Task: estimate the r²SCAN result for filled skutterudite BaRu4As12.
Answer: DOS at E_F 0.25 per eV per atom